DFT results

Task: estimate the MS1 result for CsNaTeSe in P3m1.
Answer: conduction-band effective mass 0.42 m_e

Task: estimate the GLLB-SC result for Li9BiSb2 in Immm (remark: doubtful).
Answer: conduction-band effective mass 0.35 m_e

Task: estimate the DFT-PBEsol result for pyrochlore calcium pyrotantalate.
Answer: conduction-band effective mass 0.69 m_e

Task: estimate the r²SCAN+rVV10 result for Bi2ScSbTe6 in Pm (remark: doubtful).
Answer: conduction-band effective mass 0.35 m_e

Task: estimate the DFT-r2SCAN result for ordered Al1.5Ga0.5Se3 in Cm ((001) plane strained biaxially by -1.5%).
Answer: conduction-band effective mass 0.41 m_e

Task: estimate the DFT-HSE06 result for Li2MnCl4 in I-4.
Answer: conduction-band effective mass 0.47 m_e

Task: estimate the DFT-PBEsol result for TiGeO4 in I-4.
Answer: conduction-band effective mass 2.05 m_e

Q: What does DFT-PBEsol give for Ga3AuO6 in P-1 (on the lattice of Sc3AuO6)?
A: The conduction-band effective mass is 0.20 m_e.